## Mo$_{2}$SrSiGeC (space group P4mm)
MACE-MPA-0 (machine-learned potential) results
volume: 17.0 Å3/atom

## HfBaAs$_{2}$O$_{8}$ (space group C2/m), at 4 GPa
GGA-PBEsol results
remark: without LO-TO splitting
ω$_{max}$(Γ): 931 1/cm

## ZnIn2GeN4 (space group I-42m)
r²SCAN results
volume: 13.4 Å3/atom

## ordered Mg$_{0.5}$Hg$_{0.5}$S (space group R$\bar{3}$m)
WC results
remark: without LO-TO splitting
ω$_{max}$(Γ): 384 1/cm

## K$_{6}$O$_{2}$Se (space group P$\bar{3}$1m)
GGA-PBEsol results
softest optical mode frequency at q = 0 (negative if unstable): 28.97 1/cm

## CuSbS$_{4}$ (space group C2/c)
r2SCAN+D4 results
heat of formation: -0.06 eV/atom

## CoTiSi (space group P$\bar{6}$2m), [11$\bar{2}$0] axis strained uniaxially by -1.2%
GGA-PBEsol results
remark: without LO-TO splitting
ω$_{max}$(Γ): 453 1/cm

## NbAsO5 (space group P4/n)
GGA-PBEsol results
heat of formation: -1.97 eV/atom

## CdSrCs$_{2}$Br$_{6}$ (space group Fm$\bar{3}$m)
GGA-PBEsol results
volume: 36.7 Å3/atom

## Ga5C3N (space group P63mc), on the lattice of Al5C3N
evGW0@r2SCAN results
calculated lowest direct band-gap energy E$_{dir}$: 1.786 eV

## Nb3Pd (space group Pm-3n)
HSE results
remark: doubtful: it includes the strain energy of another functional's geometry
heat of formation: -0.22 eV/atom

## Cu$_{2}$GeS$_{3}$ (space group Imm2), [001] axis strained uniaxially by +1.2%
r²SCAN results
distance from Cu to its farthest first-shell neighbor: 2.303 Å
average transverse strain: -0.448 %

## RhIr$_{3}$ (space group Pm$\bar{3}$m)
HSE12s results
remark: without LO-TO splitting
ω$_{max}$(Γ): 224 1/cm

## Al$_{5}$Ba (space group P6/mmm)
GGA-PBEsol results
softest optical mode frequency at q = 0 (negative if unstable): 89.83 1/cm
phonon resistivity ρ$_{ph}$ perpendicular to c at T = 300 K: 16.17 micro-ohm cm
c-axis electron-phonon resistivity at 300 K: 74.22 micro-ohm cm
λ: 0.713
electron mean free path at 300 K: 6.307 nm

## IrMoNbTi (space group F$\bar{4}$3m)
AM05 results
electronic DOS in a window of about ±0.2 eV centered on the Fermi energy: 0.394 states/eV per atom
average electron speed at the Fermi level: 3.950 10⁵ m/s

## NbTe2IBr (space group P-1)
rVV10 results
remark: without LO-TO splitting
ω$_{max}$(Γ): 242 1/cm

## KSbTe2 (space group R3m)
GGA-PBEsol results
softest optical mode frequency at q = 0 (negative if unstable): 75.97 1/cm

## RuLaBa$_{2}$O$_{6}$ (space group P$\bar{1}$)
vdW-DF-C09 results
remark: not the ground state
total magnetic moment per atom: 0.30 μB per atom

## ZnAg$_{2}$ (space group I4/mmm), biaxial ε$_{∥}$ = -1.2%, (100) plane
HSE12s results
remark: without LO-TO splitting
ω$_{max}$(Γ): 157 1/cm

## Al$_{5}$Ge (space group Cmmm)
r2SCAN+D3(BJ) results
electronic DOS in a window of about ±0.2 eV centered on the Fermi energy: 0.377 states/eV per atom

## L12 PtFe$_{3}$, biaxial ε$_{∥}$ = -1.2%, (110) plane
HSE results
total magnetic moment per atom: 2.47 μB per atom
measured: unstrained PtFe3 (Cu3Au (L1_2) type, ordered, Pm-3m): saturation moment per atom = 2.2 μB (extrapolated to 0 K, magnetization)

## Zn$_{2}$CdBeSe$_{4}$ (space group R3m)
r2SCAN+D3(BJ)-ATM+SOC results
volume: 22.5 Å3/atom

## In$_{2}$Sc$_{3}$YN$_{6}$ (space group P3m1)
HSE results
calculated energy band gap: 1.53 eV

## CuHg2AlSe2S2 (space group Fmm2)
r²SCAN results
average distance between Se and its 4 nearest neighbours: 2.540 Å